Calculated properties

amorphous SiO$_2$ with 4.1 OH/nm², WF6 adsorbed on a full inhibitor layer of bis(dimethylamino)dimethylsilane (bound by SiMe2(NMe2)2 + H* → SiC4H12N* + C2H7N; 2.1 per nm²), cell footprint 1.45 nm², gas pressure set to 10 Pa by transition-state theory on HSE06-D3(BJ)//r2SCAN+rVV10 (remark: not checked against measurements; one patch of a glass that a learned potential made; the slab has a lower form; with estimated vibrations) → log10 θ$_{mol}$,eq (fractional, non-reactive) at 400 °C -9.1